DFT results

We ran HSE06 on Cu2InBS4 (I-4, no. 82) and found that its computed band gap is 2.46 eV.